First-principles data

Task: estimate the LC-ωPBE-D3(BJ)/SMD//B3LYP-D4 result for the cleavage of the Si–O bond by HCl in water for the Si(OH)2F-OSi(OH)3 cluster model of SiO2 (associative mechanism, 3 additional explicit waters, preformed etchant complex at 1 mol/L) (remark: this method missed its lab check).
Answer: ΔG of the reactant complex vs. separated reactants (25 °C) 1.0 kJ mol⁻¹, G_rel of the intermediate (adduct, 25 °C, separated reactants as reference) 73.3 kJ mol⁻¹, ΔG of TS2 vs. separated reactants (Si–O cleavage, 25 °C) 84.1 kJ mol⁻¹ and Gibbs free energy of the product complex relative to the separated reactants at 25 °C 59.0 kJ mol⁻¹

Q: What does r2SCAN-D4/SMD//B3LYP-D4 give for the aqueous cleavage of the Si-N bond of Si(OSiH3)(NH2)2-NHSiH3 (a cluster model of silicon oxynitride) by H3PO4 (3 further explicit waters, etchant at 1 mol/L, associative path) (remark: this method missed its lab check)?
A: The ΔG of the reactant complex vs. separated reactants (25 °C) is -1.5 kJ mol⁻¹, the free energy of the Si–O bond-forming transition state TS1 relative to the isolated reactants at 25 °C is 5.2 kJ mol⁻¹, the ΔG of the first intermediate (adduct) vs. separated reactants at 25 °C is -31.2 kJ mol⁻¹, the ΔG(separated reactants → TS2) at 25 °C (H transfer) is -32.1 kJ mol⁻¹, the Gibbs free energy of the second intermediate (adduct) relative to the separated reactants at 25 °C is -60.2 kJ mol⁻¹ and the Gibbs free energy of TS3 (Si-O bond formation) relative to the separated reactants at 25 °C is -36.5 kJ mol⁻¹.